| Compound | Space group | System | Theory | Result |
|---|---|---|---|---|
| Si3Ge2C3 | #42 | (110) facet, film 7.1 angstroms in thickness | vdW-DF-cx | WF 4.7 eV |
| ordered Zr0.5Ti0.5Si | #26 | neutral Ti-on-Zr antisite defect (Ti_Zr), 32-atom supercell, elemental reference states | PET-MAD-S 1.6 (machine-learned potential) | energy of formation 0.4 eV |